DFT results

Within r2SCAN+rVV10, Cs2CdGeO4 [Pca21] is found to have a magnetic moment of 0.00 Bohr magnetons per atom.

Au2S (aurous sulfide) [Pn-3m] was studied in r2SCAN+rVV10, where its magnetic moment equals 0.00 Bohr magnetons per atom.